Compound, System, Method, Remark, Segregation energy ΔE_seg from a bulk Cu substitutional site (negative if bound) [eV]
Y at the Σ5 (310)[001] symmetric tilt grain boundary in fcc Cu, "substituting on the most open Cu site, one solute atom per 0.81 nm²", r²SCAN, this method missed its lab check, -2.26